{"formula": "Si3Ge (space group P-4m2) in which Sb replaces 1.04% of the Si atoms (3.8×10²⁰ cm⁻³)", "case": "ordered alloy, periodic neutral dopants, site beside 2 Si and 2 Ge, undoped r2SCAN lattice, site symmetry mm2, no SOC", "xc": "HSE06 on r²SCAN geometries", "remark": "this method missed its lab check; another form is close in energy, and other methods may prefer it; the sampled k-points may miss some valleys", "optical mass of the pristine host at the same free-electron density with compensating jellium [mₑ]": 0.419, "bare plasma energy of the jellium-doped host at the same electron density [eV]": 1.11}
{"formula": "AlSb:Mg (F-43m, N_Mg = 5.4×10²⁰ cm⁻³, 3.12% of Al sites)", "case": "periodically repeated neutral impurity, at the pure host's r2SCAN+rVV10 lattice constants, SOC not included", "xc": "TASK on r²SCAN geometries", "remark": "the same calculation in HSE06 missed its lab check", "hole optical mass from rigid-band filling of the pure host to the same carrier concentration [mₑ]": 0.409, "ħω_p (unscreened, undoped host in the RBA, equal hole density) [eV]": 1.34}
{"formula": "Si3Ge (space group P-4m2) in which As replaces 0.521% of the Si atoms (1.9×10²⁰ cm⁻³)", "case": "ordered alloy, periodic neutral dopants, site beside 2 Si and 2 Ge, undoped r2SCAN lattice, site symmetry mm2, no SOC", "xc": "r2SCAN", "remark": "the same calculation in HSE06 missed its lab check; another form is close in energy, and other methods may prefer it; the sampled k-points may miss some valleys", "optical mass of the pristine host at the same free-electron density with compensating jellium [mₑ]": 0.451, "bare plasma energy of the jellium-doped host at the same electron density [eV]": 0.759}
{"formula": "InAlP2 (space group P-4m2) in which Be replaces 6.25% of the Al atoms (6.8×10²⁰ cm⁻³)", "case": "neutral dopants arranged periodically in an ordered alloy, fixed undoped r2SCAN cell, without spin-orbit interaction", "xc": "TASK on r²SCAN geometries", "remark": "the same calculation in HSE06 missed its lab check", "hole optical mass from rigid-band filling of the pure host to the same carrier concentration [mₑ]": 0.646, "ħω_p (unscreened, undoped host in the RBA, equal hole density) [eV]": 1.21}